Computed values

chalcopyrite magnesium silicon phosphide by DFT (r2SCAN) → highest linear electro-optical (Pockels) coefficient 2.73 pm/V, maximum electro-optic figure of merit n³r 58.6 pm/V, max. EO figure of merit n³r/εr (εr parallel to the field) 5.81 pm/V